Computed values

Task: estimate the r²SCAN result for Eu2O2I (I4/mmm) (face: (0 0 1)).
Answer: mean surface energy of the equilibrium shape 0.46 J/m², flatness of the equilibrium shape 2.39, elongation of the equilibrium shape 1, sphericity of the equilibrium shape 0.79, formation energy of a 5 nm particle -2.793 eV per atom and share of the equilibrium shape on {001} 31 %